Q: What does r2SCAN+rVV10//rev-vdW-DF2 give for the surface reaction CHOH* → CH* + OH* on θ-phase CuAl₂(101) (Al/Cu termination) (remark: the same calculation in rev-vdW-DF2 missed its lab check)?
A: The activation barrier from the adsorbed reactant is 0.42 eV.

Q: What does optB88-vdW//rev-vdW-DF2 give for the bond-breaking step Ir(CH₂CHCH₂)(CO)₃* → Ir(CH₂CHCH)(CO)₃* + H* on hydrogen-precovered iridium (211), 5.5 H nm⁻² (supercell area of 1.82 nm²) (remark: the same calculation in rev-vdW-DF2 missed its lab check on clean surfaces' barriers; an adsorbed state may be short-lived; it may split as it lands)?
A: The activation barrier from the adsorbed reactant is 0.80 eV.

Q: What does RPBE//rev-vdW-DF2 give for N₂H₄* → NH₂NH* + H* on Rh(111) precovered with 11.9 F/nm² (supercell area of 1.01 nm²) (remark: a lower path, on which other bonds change too, may exist)?
A: The activation barrier from the adsorbed reactant is 2.51 eV, the reverse activation barrier from the separately adsorbed products is 1.42 eV and the energy of the transition state less that on the clean surface, both relative to the gas is 0.34 eV.

Q: What does optB88-vdW//rev-vdW-DF2 give for the reaction HfH(cyclo[CCHCHCHCH])Cl* → Hf(cyclo[CCHCHCHCH])Cl* + H* on Hf/N-terminated HfN(100) (remark: the same calculation in rev-vdW-DF2 missed its lab check)?
A: The activation barrier from the adsorbed reactant is 1.08 eV.

Task: estimate the rev-vdW-DF2 result for SiH₄* decomposition to SiH₃* and H* on the (321) face of molybdenum carrying 1.8 acetylacetonate groups per square nanometer (1.67 nm² cell, acac: acetylacetonate) (remark: this method missed its lab check on clean surfaces' barriers; an adsorbed state may be short-lived; it may split as it lands; the layer has a lower arrangement that the search missed).
Answer: activation barrier from the adsorbed reactant 0.05 eV

Q: What does r2SCAN+rVV10//rev-vdW-DF2 give for the elementary step RuCl₂* → RuCl* + Cl* at the Al/Ru-terminated (110) surface of RuAl (remark: the same calculation in rev-vdW-DF2 missed its lab check; the barrier may be too low, as DFT didn't follow the whole path; the slab's lower magnetic state isn't used)?
A: The activation barrier from the adsorbed reactant is 0.38 eV.

Q: What does r2SCAN+rVV10//rev-vdW-DF2 give for the reaction Al(C2H5)* → Al* + C2H5* on Al/Cu-terminated η2-CuAl(001) (axes b < c < a) (remark: the same calculation in rev-vdW-DF2 missed its lab check)?
A: The activation barrier from the adsorbed reactant is 0.36 eV.

Q: What does rev-vdW-DF2 give for H abstraction from adsorbed SiHN(C(CH₃)(NCH₃))(CH₃), giving SiN(C(CH₃)(NCH₃))(CH₃)* and H*, on Ni/Si-terminated NiSi(010) (axes b < a < c) (remark: this method missed its lab check)?
A: The activation barrier from the adsorbed reactant is 0.60 eV.

Task: estimate the rev-vdW-DF2 result for the dissociation of SiHI₂* into SiI₂* and H* on the Si-terminated Mo₃Si(110) surface precovered with 11.8 Si atoms/nm² (supercell area of 1.35 nm²) (remark: this method missed its lab check on clean surfaces' barriers).
Answer: activation barrier from the adsorbed reactant 0.71 eV and energy of the transition state less that on the clean surface, both relative to the gas 0.95 eV

Q: What does r2SCAN+rVV10//rev-vdW-DF2 give for the reaction (EtCp)* → cyclo[C(CHCH3)CHCHCHCH]* + H* on Al-terminated NiAl(100) (remark: the same calculation in rev-vdW-DF2 missed its lab check)?
A: The activation barrier from the adsorbed reactant is 0.94 eV.

Task: estimate the r2SCAN+rVV10//rev-vdW-DF2 result for the reaction Sc(CH3NCH2)(N(CH3)2)* → Sc(N(CH3)2)* + CH3NCH2* on Sc/Si-terminated ScSi(010) (axes c < a < b) (remark: the same calculation in rev-vdW-DF2 missed its lab check).
Answer: activation barrier from the adsorbed reactant 2.24 eV

Task: estimate the rev-vdW-DF2 result for the surface reaction SiH(CH₃)₃_ads → Si(CH₃)₃_ads + H_ads on Ru(0001) with 5.9 × 10¹⁴ cm⁻² of preadsorbed CH₃ (supercell area of 1.02 nm²) (remark: this method missed its lab check on clean surfaces' barriers; an adsorbed state may be short-lived).
Answer: activation barrier from the adsorbed reactant 0.25 eV